When Mn2Ga2Al2Te7Se [Pm] is calculated with r2SCAN+rVV10, the cell volume per atom is 30.4 Å3/atom.
We ran r²SCAN on TiMoN2 [P63/mmc] and found that its enthalpy of formation is -1.04 eV per atom.
We ran r²SCAN on the Ti-Co-Ir compound Ti$_4$CoIr [No. 141] and found that its ρ is 8.19 g/cm3, its formation energy with respect to competing phases is 13 meV atom⁻¹, its cohesive energy is 5.63 eV per atom and its electronic DOS g(E$_F$) is 0.63 per eV per atom.
We ran r2SCAN+U on Cu$_3$MnO$_4$ (copper manganese oxide) [No. 9] and found that its cell volume per atom is 10.3 Å3/atom.
We ran r²SCAN on ScAlTiO5 [P21/c] and found that its enthalpy of formation is -3.46 eV per atom.
We ran GGA-PBEsol on BaNiN [P42/mmc] and found that its B$_0$ is 99 GPa.
We ran r²SCAN on Hf2SiAs3 [P-4m2] and found that its magnetic moment per atom is 0.00 Bohr magnetons per atom.
When Ca$_2$Gd$_2$O$_5$ (calcium gadolinium oxide) [No. 12] is calculated with r²SCAN, the calculated E$_{gap}$ is 3.84 eV.
We ran r²SCAN on the Nb-Fe compound Nb$_2$Fe [No. 74] and found that its cell volume per atom is 15.8 Å3/atom.
When Rb4SiO4 [I-4] is calculated with r²SCAN, the cell volume per atom is 20.8 Å3/atom.
When KGaSn7 [P-43m] is calculated with r2SCAN+rVV10, the enthalpy of formation is 0.00 eV per atom.
When Li$_7$CrN$_4$ (lithium chromium nitride) [No. 215] (double counting: fixed, bands: r2scan, kelvin: 600) is calculated with r2SCAN+DMFT at 600 K with a fixed double counting, the magnetic-ion character at the poorer band edge in DMFT, set to 0 if gapless or if a wide band determines the gap is 0.00 %.